DFT results

At the rev-vdW-DF2//r²SCAN+rVV10 level, O₃ on α-cristobalite SiO₂ (101) with 4.9 NH₂ per square nanometre (molecularly adsorbed at 0.61 per nm²) (remark: not checked against measurements; the surface is metastable, as it has a lower form; at best metastable, as a reacted form is lower in r2SCAN+rVV10) shows an electronic adsorption energy ΔE_ads, exothermic negative of -0.37 eV.

According to r²SCAN+rVV10//rev-vdW-DF2, CO on O-precovered Ir(211) (5.5 O/nm²) (A = 1.09 nm²) (remark: the same calculation in rev-vdW-DF2 missed its lab check on clean surfaces) has an adsorbate binding energy (negative = attractive) of -2.17 eV and a change in E_ads with respect to the pristine surface (positive = less strongly bound) of 0.54 eV.

At the rev-vdW-DF2 level, HI on Cl-precovered Ru(0001) (5.9 Cl/nm²) (A = 1.02 nm²) (remark: this method missed its lab check on clean surfaces) shows an adsorbate binding energy (negative = attractive) of -0.86 eV.

According to r²SCAN+rVV10, CoCp2 adsorbed on bare β-Ga2O3(010) (molecularly adsorbed at 0.73 per nm²) (remark: not checked against measurements; the surface is metastable, as it has a lower form; at best metastable, as a reacted form is lower in r2SCAN+rVV10) has an electronic adsorption energy ΔE_ads, exothermic negative of -1.56 eV.

At the rev-vdW-DF2 level, SiF₄ adsorbed on (112)-oriented, Si-terminated tetragonal WSi₂ after prior adsorption of 9.6 F atoms/nm² (A = 1.24 nm²) (remark: this method missed its lab check on clean surfaces; the surface itself rearranges; may include a further rebuilding of the surface) shows an adsorbate binding energy (negative = attractive) of -0.31 eV and a change in E_ads with respect to the pristine surface (positive = less strongly bound) of -0.10 eV.

According to HSE06-D3//r²SCAN+rVV10, EtOH adsorbed on AlN(10-10), with one OH on each top Al and one H on each top N (molecularly adsorbed at 1.08 per nm²) (remark: not checked against measurements; the surface is metastable, as it has a lower form) has an electronic adsorption energy ΔE_ads, exothermic negative of -0.71 eV.

At the HSE06-D3//r²SCAN+rVV10 level, fluorinated wz-ZnO(101̄0) (11.9 F/nm²) with adsorbed SF₆ (molecularly adsorbed at 0.75 per nm²) (remark: not checked against measurements; the surface is metastable, as it has a lower form) shows an electronic adsorption energy ΔE_ads, exothermic negative of -0.26 eV.

According to RPBE//rev-vdW-DF2, atomic iodine adsorbed on Al-terminated NiAl(100) (remark: the same calculation in rev-vdW-DF2 missed its lab check) has an adsorbate binding energy (negative = attractive) of -2.86 eV and a formation energy referenced to gas-phase HI and H₂ of -1.82 eV.